Compound  Space group  Theory  Calculated direct gap Eg,dir [eV]
ordered In0.75Ga0.25P0.75As0.25  Pmm2  PW91  0.212